Simulation summary

formula	space group	case	method	DOS near EF (about ±0.2 eV) [states/eV per atom]
orthorhombic TiIrO4	Cmmm	(010)-oriented surface, d_slab = 9.7 Å	DFT-PBEsol	0.506
Cu3Ni	-	(111) thin film, slab thickness of about 8 Å	DFT-PBEsol	0.503